{"formula": "LiAgPbMnCl6", "sg": "R3", "xc": "PBEsol+U", "remark": "doubtful: it includes the strain energy of another functional's geometry", "E_mix (ref. Ag2PbMnCl6 and Li2PbMnCl6, both R-3) [meV/atom]": 1.852}